DFT results

crystal & symmetry & system & theory & remark & result \\
\hline
In4B4As3Sb5 & Pmm2 & - & PET-OMat-S (machine-learned potential) & without LO-TO splitting & top optical phonon 499 cm-1 \\
antifluorite Na$_{2}$O & - & +2.4% biaxial strain parallel to (110), zero out-of-plane strain & GGA-PBEsol & - & lowest optical phonon at the zone centre (negative if imaginary) 220.3 cm⁻¹; mean electronic relative permittivity 3.325; long-wavelength refractive index (mean over directions) 1.823 \\
BrKO$_{3}$ & No. 160 & (0001) plane strained biaxially by -1% & GLLB-SC & - & hole mass (harmonic mean over directions) 1.556 m_e \\
ordered CdS$_{0.25}$Se$_{0.75}$ & No. 123 & - & DFT-LDA & doubtful: it includes the strain energy of another functional's geometry & energy of formation -0.48 eV/atom \\
Co$_{2}$Fe$_{2}$N & No. 123 & (001) plane strained biaxially by -2.4% & LAK & - & net moment 1.80 μB/atom \\
HfN$_{4}$Sc$_{3}$ & No. 221 & - & MACE-MPA-0 (machine-learned potential) & - & shear modulus (Hill average) 176.4 GPa; Young's modulus (Hill average) 418.8 GPa; elastic constant C11 446.2 GPa; elastic constant C12 111.2 GPa; elastic constant C44 182.6 GPa \\
GeO$_{6}$SnZn$_{2}$ & No. 146 & (0001) plane strained biaxially by +2% & GGA-PBE & - & lattice constant a 5.319 Å; lattice constant c 13.90 Å; density 6.117 g/cm³; mean distance to the nearest neighbour 1.989 Å; shortest distance from Zn to its first shell of neighbours 2.019 Å; longest distance from Zn to its first shell of neighbours 2.299 Å \\
HfSi$_{4}$V$_{2}$Zr & No. 25 & P = 5 GPa & r²SCAN & - & density of states within about 0.2 eV of the Fermi level 0.427 states/eV per atom \\
SiTa & No. 65 & - & r²SCAN & - & transverse speed of sound in a polycrystal 2.976 km/s; elastic Debye temperature 394.8 K \\
CuRuTiW & No. 99 & fixed TiWAgCu cell & LDA (VWN) & - & density of states within about 0.2 eV of the Fermi level 0.735 states/eV per atom; mean Fermi velocity 3.166 10⁵ m/s \\
Co2GeSi & P21 & +0.75% uniaxial strain along [100] & MACE-MPA-0+D3(BJ) (machine-learned potential) & - & volume 11.2 Å³/atom \\
I$_{2}$N$_{2}$Pd$_{3}$Y & No. 9 & (001) plane strained biaxially by -1.5% & GGA-PBE & - & longest distance from Y to its first shell of neighbours 2.316 Å; strain normal to the (001) plane 0.978 % \\